First-principles data

Crystal	Symmetry	Method	Hole effective mass (harmonic mean over directions) [mₑ]
KIn$_3$F$_4$	Pm	AM05	1.007